{"compound": "diamond-cubic Ge", "space_group": "Fd-3m", "system": "Br on Ge's site", "method": "r²SCAN", "remark": "this charge state isn't settled", "Bader charge of the Br atom (defect charge -2) [e]": -0.55}
{"compound": "α-SnO", "space_group": "P4/nmm, no. 129", "system": "Br-for-O substitution", "method": "r²SCAN+rVV10", "Bader charge of the Br atom (defect charge +1) [e]": -0.56}
{"compound": "HfZrO₄", "space_group": "P1̄, no. 2", "system": "Br-for-O substitution, an ordered alloy, on the 2i site with 1 Hf + 2 Zr + 1 O neighbours at a mean 2.20 Å", "method": "r²SCAN", "Bader charge of the Br atom (defect charge +1) [e]": -0.59}
{"compound": "InAl₇N₈", "space_group": "Cm, no. 8", "system": "Br-for-N substitution, an ordered alloy, on the 2a site with 4 Al neighbours at a mean 1.94 Å", "method": "r²SCAN", "Bader charge of the Br atom (defect charge +2) [e]": -0.94}
{"compound": "InAs", "system": "Br-for-As substitution", "method": "r²SCAN+rVV10", "Bader charge of the Br atom (defect charge +2) [e]": -0.61}
{"compound": "C", "space_group": "Fd-3m", "system": "Br on C's site", "method": "r²SCAN", "Bader charge of the Br atom (defect charge +3) [e]": 0.54, "Bader charge of the Br atom (defect charge +2) [e]": 0.59, "Bader charge of the Br atom (defect charge +1) [e]": 0.65, "Bader charge of the Br atom (defect charge 0) [e]": 0.53, "Bader charge of the Br atom (defect charge -1) [e]": 0.37}
{"compound": "ZnSe", "system": "Br-for-Se substitution", "method": "r²SCAN", "Bader charge of the Br atom (defect charge +1) [e]": -0.58}
{"compound": "anatase (TiO₂)", "system": "Br-for-O substitution", "method": "r²SCAN", "Bader charge of the Br atom (defect charge +7) [e]": 1.95, "Bader charge of the Br atom (defect charge +5) [e]": 1.13, "Bader charge of the Br atom (defect charge +3) [e]": 0.23, "Bader charge of the Br atom (defect charge +1) [e]": -0.50}